DFT results

Q: What does r2SCAN give for Y₂BaSi₃O₁₀ (P2₁/m, No. 11) (at a temperature of 600 K)?
A: The a-axis phonon thermal conductivity κph is 1.8 W/m-K, the lattice contribution to the b-axis thermal conductivity is 1.8 W/m-K and the κ_lat (c axis) is 2.0 W/m-K.

Q: What does r2SCAN give for Al₂SiSe (I4̄2d, No. 122) (at a temperature of 300 K)?
A: The cubic anharmonicity of the forces at classical thermal amplitudes as a percentage of the harmonic term is 18, the percent of heat-carrying phonon scattering due to four-phonon processes is 7 and the percentage of lattice thermal conductivity from wave-like tunnelling is 1.

Task: estimate the HSE06 + spin-orbit coupling result for mobile electrons in CuYCaSe₂S (Cmcm, No. 63).
Answer: thermoelectric power (TEP) at 600 K with doping of 1e+18 per cubic centimetre -528 uV/K, thermoelectric power (TEP) at 600 K with doping of 1e+19 per cubic centimetre -331 uV/K, thermoelectric power (TEP) at 600 K with doping of 1e+20 per cubic centimetre -150 uV/K and thermoelectric power (TEP) at 600 K with doping of 1e+21 per cubic centimetre -43 uV/K

Task: estimate the r2SCAN result for BaUO₆PF (P2₁/c, No. 14).
Answer: high-frequency edge of the phonon DOS 1143 cm-1, ⟨ωph⟩ 390 cm-1, Debye temperature ΘD based on the mean phonon frequency ⟨ω⟩ 748 K, maximum phonon gap width Δω_max 196 cm-1, ZPE 72.5 meV atom⁻¹ and specific heat at constant volume at 298 K 0.352 J g⁻¹ K⁻¹

Task: estimate the r2SCAN result for BiGdO₃ (R3̄, No. 148).
Answer: formation energy relative to the convex hull 81 meV atom⁻¹, energy of cohesion 5.42 eV atom⁻¹, density 8.66 g/cm3 and ΔEf with SOC -2.362 eV atom⁻¹

Task: estimate the r2SCAN+U result for PtNiF₆ (R3̄, No. 148) (at a temperature of 600 K).
Answer: phonon frequency below which 50% of the heat is carried for a grain size of 100 nm 68 cm-1 and phonon frequency below which 90% of the heat is carried for a grain size of 100 nm 185 cm-1

Q: What does r2SCAN give for SrPdTeO6 (P312)?
A: The ε(0) is 10.

Task: estimate the r2SCAN and HSE06 result for Gd7YO12 (I212121).
Answer: elastic stiffness constant C44 67.5 GPa, elastic stiffness constant C55 67.5 GPa and elastic stiffness constant C66 68.0 GPa

Q: What does r2SCAN give for Al₄Y₄O₁₁ (P1, No. 1) (remark: signs depend on the cell's orientation)?
A: The d31 coefficient is -0.2 pC/N, the d32 coefficient is -0.4 pC/N, the d33 coefficient is 0.2 pC/N, the d34 coefficient is -0.2 pC/N, the d35 coefficient is 0.1 pC/N and the d36 coefficient is -0.7 pC/N.

Task: estimate the HSE06 + spin-orbit coupling result for electrons in Be2Ge2As3P (C2).
Answer: thermoelectric power (TEP) at 300 K with doping of 1e+18 per cubic centimetre -420 uV/K, thermoelectric power (TEP) at 300 K with doping of 1e+19 per cubic centimetre -232 uV/K, thermoelectric power (TEP) at 300 K with doping of 1e+20 per cubic centimetre -90 uV/K and thermoelectric power (TEP) at 300 K with doping of 1e+21 per cubic centimetre -37 uV/K

Q: What does r2SCAN + spin-orbit coupling give for hole transport in PtHfGe (Pnma, No. 62) (remark: The undoped crystal's own electrons and holes change the coefficient by 10 μV/K or more up to 10²⁰ per cm³ at 300 K, up to 10²¹ at 600 K and up to 10²¹ at 900 K, and the second set's often at heavier doping and lower temperature too. Those values, of which some even have their sign reversed, hang on the overlap, and on giving electrons and holes the same relaxation time. HSE06 gives these bands no gap)?
A: The thermoelectric power (TEP) at 600 K with doping of 1e+18 per cubic centimetre is -17 uV/K, the thermoelectric power (TEP) at 600 K with doping of 1e+19 per cubic centimetre is -15 uV/K, the thermoelectric power (TEP) at 600 K with doping of 1e+20 per cubic centimetre is 11 uV/K and the thermoelectric power (TEP) at 600 K with doping of 1e+21 per cubic centimetre is 78 uV/K.

Task: estimate the r2SCAN result for SnSr₂S₃F₂ (Pnma, No. 62).
Answer: formation enthalpy -2.4 eV atom⁻¹